First-principles data

* La<sub>6</sub>P<sub>2</sub>TeS<sub>3</sub> [C2/m, monoclinic]: r²SCAN+rVV10 average QTAIM charge of La 1.61 e, average QTAIM charge of P -1.86 e, average QTAIM charge of Te -1.35 e, average QTAIM charge of S -1.52 e
* Mn<sub>2</sub>BaSb<sub>2</sub> [I4/mmm, tetragonal]: r²SCAN+rVV10 modulus of the manganese nuclear quadrupole coupling e²Qq/h 12.6 MHz, position of the highest-frequency peak in the manganese NQR spectrum 3.77 MHz, V<sub>zz</sub> at the Sb nucleus 0.148 ×10²¹ V/m², η of the EFG at Sb 0.00, modulus of the antimony nuclear quadrupole coupling e²Qq/h 1.95 MHz, position of the highest-frequency peak in the antimony NQR spectrum 0.585 MHz
* Pb<sub>2</sub>OI<sub>2</sub> [C2/m, monoclinic]: r²SCAN+rVV10 V/N 33.7 Å^3/atom
* InPd<sub>2</sub>Ce [P6<sub>3</sub>/mmc, hexagonal]: r²SCAN D(E<sub>F</sub>) 0.72 per eV per atom
* RbGaBP<sub>2</sub>O<sub>9</sub>H [P2<sub>1</sub>/c, monoclinic]: r²SCAN theoretical smallest valence-to-conduction band separation at the same k-point 5.73 eV
* VInO<sub>4</sub> [C2/m, monoclinic]: HSE06 theoretical band gap 3.42 eV
* MnFeO<sub>4</sub>B [Pnma, orthorhombic]: r²SCAN+U avg. spin mag. moment per Mn (own + induced) 5 Bohr magnetons, avg. spin mag. moment per Fe (own + induced) 5 Bohr magnetons
* VMn<sub>3</sub>I<sub>8</sub> [R-3m, rhombohedral]: r²SCAN+U+rVV10 distance between the nearest vanadium and iodine atoms 2.87 Å, distance between the nearest manganese and iodine atoms 2.91 Å
* Ag2Cr2GeS6 [C2/m]: HSE06 theoretical band gap 2.06 eV
* Zn<sub>8</sub>IrNi<sub>2</sub> [Cmmm, orthorhombic]: r²SCAN unscreened intraband plasma energy 5.59 eV, minimum principal-axis bare plasma energy ħω_p,min 5.27 eV, lowest plasmon energy 14.33 eV, plasmonic figure of merit −ε′/ε″ at 633 nm 0.68, solar energy absorption of an opaque layer 33 %, VLT (10 nm film) 34 %
* Mn<sub>3</sub>OF<sub>5</sub> [C2/m, monoclinic]: r²SCAN+U magnetization M 0.00 Bohr magnetons per atom
* La2Y2CBi2 [I4/mmm]: r²SCAN+rVV10 ρλ product along the least favorable axis 31.3 ×10⁻¹⁶ Ω m², spin polarisation of the current 17 %
* RhRu<sub>2</sub>YB<sub>2</sub> [Cmmm, orthorhombic]: r²SCAN D(E<sub>F</sub>) 0.52 per eV per atom
* Zn<sub>7</sub>PtSr<sub>2</sub> [P-4m2, tetragonal]: r²SCAN electron occupation of the 5d subshell per platinum atom 9.4, normalized first moment of the occupied Pt 5d projected density of states about E<sub>F</sub> -3.05 eV, electron occupation of the 3d subshell per zinc atom 10, normalized first moment of the occupied Zn 3d projected density of states about E<sub>F</sub> -7.39 eV
* PdRaO<sub>3</sub> [P6<sub>3</sub>/mmc, hexagonal]: r²SCAN distance between the nearest palladium and oxygen atoms 2.02 Å, distance between the nearest radium and oxygen atoms 2.93 Å
* Fe<sub>4</sub>MnTa<sub>5</sub> [P4/mmm, tetragonal]: r²SCAN D(E<sub>F</sub>) 0.57 per eV per atom
* Si [Cm]: r²SCAN with spin–orbit coupling hole-band spin splitting 0.00 meV, conduction-band spin splitting Δ<sub>c</sub> 0.00 meV
* Ac<sub>4</sub>N<sub>2</sub>Te<sub>2</sub>S [C2/m, monoclinic]: r²SCAN+rVV10 bulk modulus B<sub>0</sub> 53 GPa
* PtAgF<sub>6</sub> [C2/c, monoclinic]: r²SCAN V<sub>zz</sub> at the Ag nucleus -20.4 ×10²¹ V/m², η of the EFG at Ag 0.06
* YbRhAl [Pnma]: r²SCAN electron occupation of the 5d subshell per ytterbium atom 1.9, normalized first moment of the occupied Yb 5d projected density of states about E<sub>F</sub> -2.96 eV, electron occupation of the 4f subshell per ytterbium atom 13.6, normalized first moment of the occupied Yb 4f projected density of states about E<sub>F</sub> -0.35 eV, electron occupation of the 4d subshell per rhodium atom 8.5, normalized first moment of the occupied Rh 4d projected density of states about E<sub>F</sub> -2.61 eV
* FeAgBrCl<sub>3</sub> [P1, triclinic]: HSE06 theoretical smallest valence-to-conduction band separation at the same k-point 2.97 eV
* RuSc<sub>3</sub>C<sub>4</sub> [C2/m, monoclinic]: r²SCAN reflectance at 450 nm 43 %, reflectance at 550 nm 45 %, reflectance at 633 nm 44 %, reflectance at 650 nm 44 %
* K2AgCdBr5 [Cmc21]: HSE06 theoretical smallest valence-to-conduction band separation at the same k-point 3.42 eV, theoretical band-gap energy (incl. SOC) 3.40 eV
* TiRhPdGa [F-43m]: r²SCAN E<sub>form</sub> -0.76 eV atom⁻¹